Simulation summary

When Pb4Zn4Se7Te (P3m1) is calculated with BLYP, the ΔEf is -0.62 eV/atom.

We ran Tersoff (force field) on ordered Si0.375Ge0.625 (R3m, rhombohedral) (biaxially strained by +3% in the (0001) plane) and found that its volume is 22.6 Å³ per atom.

When MgZr3As (Pm-3m, cubic) is calculated with r²SCAN, the B0 is 91 GPa.

When ZrCu6Al (P4/mmm, tetragonal) is calculated with MACE-MPA-0 (machine-learned potential) (remark: without LO-TO splitting), the top zone-centre optical mode is 264 1/cm.

When HgMg4Se2Te3 (R3m, rhombohedral) (-1.6% [11-20] uniaxial strain) is calculated with GW (G₀W₀@r2SCAN), the computed min. direct gap is 1.755 eV.

When Pb3SnO (Pm-3m, cubic) is calculated with r²SCAN, the ΔEf is -0.32 eV/atom.

We ran mTASK on MnRu3 (Pmmn, orthorhombic) (keeping the MnFe3 lattice) and found that its computed band gap Eg is 0.00 eV.

We ran r²SCAN on TiNbPd8 (P4/m, tetragonal) (under 2 GPa) and found that its density of states within about 0.2 eV of the Fermi energy is 0.834 states/eV per atom.